Simulation summary

Calculations on Na substituting for Rb in RbKAgP [Amm2] (1 in 8) with DFT (PBEsol) yield a substitution energy of 0.11 eV. With DFT-LDA, we obtain for Br substituting for Se (site 1 of 4) in 4H-NbSe2 [P-6m2] (1 in 24) (remark: doubtful: it includes the strain energy of another functional's geometry) a substitution energy of -0.80 eV. Calculations on Cd substituting for In in InGa3P3Sb [Pm] (1 in 4) with mBEEF (remark: doubtful: it includes the strain energy of another functional's geometry) yield a substitution energy of 0.66 eV. With r2SCAN meta-GGA, we obtain for Ge_Si in V₅RuSi₂ [P4̄m2] (1 in 8) a substitution energy of 0.63 eV.